Rh(100) with one Rh atom 3.7 Å below the surface replaced by I
functional: rev-vdW-DF2
remark: this method missed its lab check on pure metals
substitution energy of I for Rh (I referenced to gas-phase HI minus ½ H2, Rh to solid Rh): 2.20 eV

stepped Ru(10-15) with one top-plane Ru atom replaced by Ag
functional: r²SCAN+rVV10 on rescaled rev-vdW-DF2 geometries
remark: the same calculation in rev-vdW-DF2 missed its lab check on pure metals
substitutional energy of Ag at the Ru site (μ_Ag and μ_Ru from the pure solids): -0.29 eV
segregation energy ΔE_seg referenced to a like site 3.9 Å beneath the surface (negative values favour this site): -2.04 eV